Calculated properties

Tricarbonyl(trimethylenemethane)ruthenium adsorbed on a full inhibitor layer of pinacolborane (bound by HBpin + H* → BC6H12O2* + H2; 1.7 per nm²), less one molecule per cell, on non-crystalline Si3N4 with 4.3 surface NH2 and 4.3 surface NH per square nanometer (lateral cell area: 1.16 nm²) was studied in HSE06-D3(BJ)//r²SCAN+rVV10 (remark: not checked against measurements; one patch of a glass that a learned potential made; the slab has a lower form), where its molecular E_ads, negative for exothermic adsorption equals -0.88 eV. Within r²SCAN+rVV10, HfCl4 adsorbed on a full inhibitor layer of p-toluidine (bound by toluidine → C7H8N* + ½ H2; 4.0 per nm²), less one molecule per cell, on bare Cu(111) (1.48 nm² cell) (remark: not checked against measurements; it binds more strongly between the inhibitors) is found to have a molecular E_ads, negative for exothermic adsorption of -0.55 eV. H2O adsorbed on a full inhibitor layer of methanesulfonic acid (bound by MeSO3H → CH3SO3* + ½ H2; 5.7 per nm²) on bare Ru(0001) (1.57 nm² cell) was studied in r²SCAN+rVV10 (remark: this method missed its lab check on layers' densities and losses; the reference surface relaxed to a lower form), where its molecular E_ads, negative for exothermic adsorption equals -0.53 eV. HfCl4 adsorbed on a full inhibitor layer of (dimethylamino)trimethylsilane (bound by SiMe3(NMe2) + H* → SiC3H9* + C2H7N; 3.4 per nm²), less one molecule per cell, on dimerized Si(100)-(2×1) slab bearing one OH per dimer along one side of the row and one H per dimer along the other (lateral cell area: 1.18 nm²) was studied in optB88-vdW//r²SCAN+rVV10 (remark: not checked against measurements), where its molecular E_ads, negative for exothermic adsorption equals -1.08 eV. H2O adsorbed on a full inhibitor layer of acetic acid (bound by AcOH → C2H3O2* + H*; 3.2 per nm²) on clean (001) surface of C54-TiSi2 (lateral cell area: 1.57 nm²) was studied in RPBE//r²SCAN+rVV10 (remark: r2SCAN+rVV10 missed its lab check on layers' densities and losses; includes a rearrangement of the surface; the slab has a lower form), where its molecular E_ads, negative for exothermic adsorption equals -0.29 eV. H2O adsorbed on a full inhibitor layer of trimethoxy(phenyl)silane (bound by SiPh(OMe)3 + H* → SiC8H11O2* + CH4O; 2.1 per nm²) on amorphous SiO2 with 4.1 OH per nm² (1.45 nm² cell) was studied in rev-vdW-DF2//r²SCAN+rVV10 (remark: r2SCAN+rVV10 missed its lab check on layers' densities and losses; one patch of a glass that a learned potential made; the slab has a lower form), where its molecular E_ads, negative for exothermic adsorption equals -0.68 eV. Bis(ethylcyclopentadienyl)ruthenium adsorbed on a full inhibitor layer of (dimethylamino)trimethylsilane (bound by SiMe3(NMe2) + H* → SiC3H9* + C2H7N; 3.3 per nm²), less one molecule per cell, on Si0.5Ge0.5(100), with OH on each dimer's Si and H on its Ge, on alternate sides of the row (1.22 nm² cell) was studied in rev-vdW-DF2//r²SCAN+rVV10 (remark: not checked against measurements; one random arrangement of the alloy), where its molecular E_ads, negative for exothermic adsorption equals -0.84 eV. Tris(cyclopentadienyl)lanthanum adsorbed on a full inhibitor layer of butanethiol (bound by BuSH → C4H9S* + ½ H2; 6.1 per nm²) on clean (110) facet of W (lateral cell area: 1.48 nm²) was studied in rev-vdW-DF2//r²SCAN+rVV10 (remark: not checked against measurements), where its molecular E_ads, negative for exothermic adsorption equals -0.54 eV. Within r²SCAN+rVV10, H2 adsorbed on amorphous HfO2 (6.7 OH/nm²) after the reaction Mo(C6H6)2 → Mo(C6H6)* + C6H6 (lateral cell area: 1.19 nm²) (remark: not checked against measurements; one patch of a glass that a learned potential made; the precursor's own reaction is doubtful; the reference surface relaxed to a lower form) is found to have a molecular E_ads, negative for exothermic adsorption of -0.11 eV. Within optB88-vdW//r²SCAN+rVV10, bis(acetylacetonato)dioxomolybdenum adsorbed on a full inhibitor layer of aniline (bound by aniline → C6H6N* + ½ H2; 4.5 per nm²), less one molecule per cell, on bare TiN(100) slab (lateral cell area: 1.78 nm²) (remark: not checked against measurements; it binds more strongly between the inhibitors; its electronic state is in doubt) is found to have a molecular E_ads, negative for exothermic adsorption of -1.13 eV. Tetrakis(dimethylamido)hafnium adsorbed on clean (111) facet of Ir (lateral cell area: 1.02 nm²) was studied in rev-vdW-DF2//r²SCAN+rVV10 (remark: this method missed its lab check on desorption), where its molecular E_ads, negative for exothermic adsorption equals -3.38 eV. HfCl4 adsorbed on a full inhibitor layer of acetic acid (bound by AcOH → C2H3O2* + ½ H2; 5.2 per nm²), less one molecule per cell, on uncovered cubic TaN(100) in a distorted form (lateral cell area: 1.54 nm²) was studied in optB88-vdW//r²SCAN+rVV10 (remark: not checked against measurements; its electronic state is in doubt; the ideal slab's distortion is peculiar to this cell), where its molecular E_ads, negative for exothermic adsorption equals -2.89 eV. Tetrakis(dimethylamido)hafnium adsorbed on a full inhibitor layer of (dimethylamino)trimethylsilane (bound by SiMe3(NMe2) + H* → SiC3H9* + C2H7N; 2.3 per nm²), less one molecule per cell, on hydroxylated rutile SnO2(110) with terminal and bridging OH at 4.7 and 4.7 per nm² respectively (lateral cell area: 1.29 nm²) was studied in rev-vdW-DF2//r²SCAN+rVV10 (remark: not checked against measurements; sensitive to the slab's thickness), where its molecular E_ads, negative for exothermic adsorption equals -1.00 eV. Within rev-vdW-DF2//r²SCAN+rVV10, MoO2Cl2 adsorbed on a full inhibitor layer of (dimethylamino)dimethyl(3,3,3-trifluoropropyl)silane (bound by SiMe2(C2H4CF3)(NMe2) → SiC7H15NF3* + ½ H2; 2.0 per nm²), less one molecule per cell, on clean (110) facet of Mo (lateral cell area: 1.54 nm²) (remark: not checked against measurements) is found to have a molecular E_ads, negative for exothermic adsorption of -5.02 eV. H2 adsorbed on a-Ta2O5 (4.7 OH nm⁻²) bearing O-Ru(dmpd)* from O-H* + Ru(dmpd)2 → O-Ru(dmpd)* + Hdmpd (lateral cell area: 1.27 nm²) was studied in HSE06-D3(BJ)//r²SCAN+rVV10 (remark: not checked against measurements; one patch of a glass that a learned potential made; the precursor's own reaction is doubtful; the reference surface relaxed to a lower form; the slab has a lower form), where its molecular E_ads, negative for exothermic adsorption equals -0.43 eV. Within RPBE//r²SCAN+rVV10, tricarbonyl(1,3-cyclohexadiene)ruthenium adsorbed on OH-terminated disordered RuO2 layer on Ru(0001) at 3.8 OH/nm², modelling native ruthenium oxide (lateral cell area: 1.57 nm²) (remark: not checked against measurements; a lower, reacted state exists; its electronic state is in doubt; one patch of a glass that a learned potential made) is found to have a molecular E_ads, negative for exothermic adsorption of 0.61 eV.